With r2SCAN, we obtain for Ge substituting for As (site 3 of 4) in InGa2Al3As6 [R3] (1 in 24) a lattice constant a of 7.019 Å, a lattice constant c of 20.01 Å, a mean distance from the doped site to its 4 nearest neighbours of 2.438 Å and a change in volume per atom of 0.160 %. With r2SCAN, we obtain for nickel on the titanium site (6-fold site) in 413 MAX phase Ti4AlN3 (12.5% Ni) a lattice constant a of 2.981 Å, a lattice constant c of 23.40 Å and a change in volume per atom of 0.433 %. With r2SCAN, we obtain for Ba2AgCu [Pmc21] a lattice constant a of 4.770 Å, a lattice constant b of 6.571 Å and a lattice constant c of 8.720 Å. With r2SCAN, we obtain for aluminum on the tantalum site in hexagonal TaB2 (12.5% Al) a lattice constant a of 3.066 Å, a lattice constant c of 3.330 Å, a mean distance from the doped site to its 12 nearest neighbours of 2.405 Å and a change in volume per atom of -0.858 %. Calculations on cesium on the barium site in cubic BaFeO3 (1 in 8) with r2SCAN yield a lattice constant a of 3.941 Å, a mean distance from the doped site to its 12 nearest neighbours of 2.854 Å and a change in volume per atom of 0.156 %. With r2SCAN, we obtain for Na substituting for Nb (5-fold site) in γ-Nb4N3 [I4/mmm] (1 in 20) a lattice constant a of 4.402 Å, a lattice constant c of 8.610 Å, a mean distance from the doped site to its 5 nearest neighbours of 2.266 Å and a change in volume per atom of 0.218 %. With r2SCAN, we obtain for calcium on the lanthanum site in BaLa2ZnS5 [I4/mcm] (1 in 8) a lattice constant a of 7.979 Å, a lattice constant c of 13.68 Å, a mean distance from the doped site to its 8 nearest neighbours of 3.023 Å and a change in volume per atom of -0.692 %. Calculations on Se substituting for Te (3-fold site) in BaScAuTe3 [Cmcm] (1 in 18) with r2SCAN yield a lattice constant a of 4.383 Å, a lattice constant b of 14.86 Å, a lattice constant c of 11.24 Å, a mean distance from the doped site to its 3 nearest neighbours of 2.713 Å and a change in volume per atom of -0.814 %.